First-principles data

Formula	Space group	Case	Functional	Remark	N site-projected magnetic moment inside the PAW augmentation sphere, defect charge 0 [Bohr magnetons]
cubic La2O3	Ia-3	interstitial N	r2SCAN meta-GGA	the spin is unsure; a lower state may be missing	0.43